DFT results

dissociation of adsorbed HCOOH into adsorbed HCO and OH on Ir(211) with 1.6 cyclopentadienyl (Cp) per nm² already adsorbed (1.82 nm² cell) was studied in rev-vdW-DF2, where its stretched C-O bond length in the TS geometry (bond breaking) equals 1.83 Å, its modulus of the imaginary harmonic frequency of the transition structure on a rigid slab equals 275 cm⁻¹, its net Bader charge on the adsorbate in the activated complex equals -0.64 e and its ΔE_ZPE‡ for the forward reaction equals -0.04 eV.